Ag2MgBa3 (P4/mmm), (110) slab, thickness t = 5.7 Å
functional: PBEsol
N(E) within ~0.2 eV of EF: 0.889 states/eV per atom

MoZn3 (Pm-3m), (111) surface, 4.4 Å film
functional: PBEsol
remark: doubtful
N(E) within ~0.2 eV of EF: 1.136 states/eV per atom

MoUC2 (Pnma), (100) slab, thickness t = 11.2 Å
functional: HSE06
N(E) within ~0.2 eV of EF: 0.469 states/eV per atom

Cd2Cu9Ca (P4/mbm), (100) slab, thickness t = 8.3 Å
functional: HISS
N(E) within ~0.2 eV of EF: 0.267 states/eV per atom